{"formula": "cubic Y2O3", "sg": "Ia-3", "case": "W migration by the interstitial mechanism, path: the lowest for long-range travel, charge +2", "xc": "DFT-r2SCAN", "remark": "the supercell may bias an open shell's anisotropy; not checked against measurements", "lowest eigenvalue of the saddle-point elastic dipole tensor relative to the orientation-averaged ground state (positive for lattice expansion) [eV]": -6.9, "intermediate principal value of the saddle-point elastic dipole tensor relative to the orientation-averaged ground state (positive = expansive) [eV]": 8.7, "largest eigenvalue of ΔP_ij = P_ij(saddle) − ⟨P_ij(ground state)⟩ averaged over orientations (positive for lattice expansion) [eV]": 13.1}
{"formula": "argutite (GeO2)", "case": "S–vacancy pair moving on the O sublattice, path: the lowest for long-range travel, charge 0", "xc": "DFT-r2SCAN", "remark": "a rival form or path lies close; not checked against measurements", "lowest eigenvalue of the saddle-point elastic dipole tensor relative to the orientation-averaged ground state (positive for lattice expansion) [eV]": 13.9, "intermediate principal value of the saddle-point elastic dipole tensor relative to the orientation-averaged ground state (positive = expansive) [eV]": 24.7, "largest eigenvalue of ΔP_ij = P_ij(saddle) − ⟨P_ij(ground state)⟩ averaged over orientations (positive for lattice expansion) [eV]": 30.4}
{"formula": "zinc-blende AlAs", "sg": "F-43m", "case": "Ti–vacancy pair moving on the Al sublattice, path: the lowest for long-range travel, charge -2", "xc": "DFT-HSE06", "remark": "not checked against measurements", "lowest eigenvalue of the saddle-point elastic dipole tensor relative to the orientation-averaged ground state (positive for lattice expansion) [eV]": -6.0, "intermediate principal value of the saddle-point elastic dipole tensor relative to the orientation-averaged ground state (positive = expansive) [eV]": -2.6, "largest eigenvalue of ΔP_ij = P_ij(saddle) − ⟨P_ij(ground state)⟩ averaged over orientations (positive for lattice expansion) [eV]": 3.0}
{"formula": "wurtzite BeO", "sg": "P63mc", "case": "Ti diffusing interstitially, path: the lowest for long-range travel within one plane, charge +2", "xc": "DFT-PBEsol", "remark": "the supercell may bias an open shell's anisotropy; not checked against measurements", "lowest eigenvalue of the saddle-point elastic dipole tensor relative to the orientation-averaged ground state (positive for lattice expansion) [eV]": -6.6, "intermediate principal value of the saddle-point elastic dipole tensor relative to the orientation-averaged ground state (positive = expansive) [eV]": -0.4, "largest eigenvalue of ΔP_ij = P_ij(saddle) − ⟨P_ij(ground state)⟩ averaged over orientations (positive for lattice expansion) [eV]": 6.0}
{"formula": "cubic CaF2", "sg": "Fm-3m", "case": "Al diffusing interstitially, path: the lowest for long-range travel, charge +1", "xc": "DFT-PBEsol", "remark": "a rival form or path lies close; not checked against measurements", "lowest eigenvalue of the saddle-point elastic dipole tensor relative to the orientation-averaged ground state (positive for lattice expansion) [eV]": -2.9, "intermediate principal value of the saddle-point elastic dipole tensor relative to the orientation-averaged ground state (positive = expansive) [eV]": -2.1, "largest eigenvalue of ΔP_ij = P_ij(saddle) − ⟨P_ij(ground state)⟩ averaged over orientations (positive for lattice expansion) [eV]": 10.5}
{"formula": "CuAu-I ordered In0.5Ga0.5As", "sg": "P-4m2", "case": "Pt diffusing interstitially, an ordered alloy, path: the lowest for long-range travel, charge 0", "xc": "DD-r²SCAN", "remark": "a rival form or path lies close; not checked against measurements", "lowest eigenvalue of the saddle-point elastic dipole tensor relative to the orientation-averaged ground state (positive for lattice expansion) [eV]": -4.3, "intermediate principal value of the saddle-point elastic dipole tensor relative to the orientation-averaged ground state (positive = expansive) [eV]": -0.4, "largest eigenvalue of ΔP_ij = P_ij(saddle) − ⟨P_ij(ground state)⟩ averaged over orientations (positive for lattice expansion) [eV]": 3.6}
{"formula": "cubic BN", "case": "Al diffusing interstitially, path: the lowest for long-range travel, charge +3", "xc": "DFT-HSE06", "remark": "not checked against measurements", "lowest eigenvalue of the saddle-point elastic dipole tensor relative to the orientation-averaged ground state (positive for lattice expansion) [eV]": -20.9, "intermediate principal value of the saddle-point elastic dipole tensor relative to the orientation-averaged ground state (positive = expansive) [eV]": 16.0, "largest eigenvalue of ΔP_ij = P_ij(saddle) − ⟨P_ij(ground state)⟩ averaged over orientations (positive for lattice expansion) [eV]": 16.0}